Simulation summary

PBEsol gives AgInSe$_{2}$ [No. 74] a formation energy from the elements of -0.32 eV per atom. When AgInSe2 (I-42d) is measured, the formation enthalpy is -241.8 kJ/mol.